First-principles data

[optB88-vdW//rev-vdW-DF2] adsorbed Si2H6 on the silicon-terminated (10-12) surface of TaSi2 already bearing 3.9 N(CH3)2 per square nanometer, 1.53 nm² cell (remark: the same calculation in rev-vdW-DF2 missed its lab check on clean surfaces; an adsorbed state may be short-lived): adsorption energy (negative if bound) = -0.45 eV
[optB88-vdW//rev-vdW-DF2] Ni(iPr-dad)2 adsorbed on Al/Ni-terminated NiAl(110) precovered with 0.6 iPr-dad per nm², 1.64 nm² cell, iPr-dad: 1,4-diisopropyl-1,4-diazabutadiene (remark: the same calculation in rev-vdW-DF2 missed its lab check on clean surfaces): adsorption energy (negative if bound) = -1.54 eV, change in adsorption energy from the clean surface (positive if weaker) = -0.15 eV